compound  space group  case  functional  remark  result
strontium gallate  No. 14  La_Sr center, site 4e, (x, y, z) = (0.2, 0.15, 0.2), μ limit with the lowest defect E_form  r2SCAN with HSE06 band edges  -  formation energy in the +1 charge state with the Fermi level at the valence band maximum -3.16 eV; formation energy in the 0 charge state with the Fermi level at the valence band maximum 1.33 eV
Ruddlesden–Popper NaNdO4Ti  No. 129  Zr_Nd center, growth conditions most conducive to defect formation  r2SCAN with HSE06 band edges  further charges may be stable; The perfect crystal gains by a distortion that a defect or a carrier set off in another calculation, so it is probably unstable at 0 K, and these numbers are for the undistorted form  formation energy in the +1 charge state with the Fermi level at the valence band maximum -2.98 eV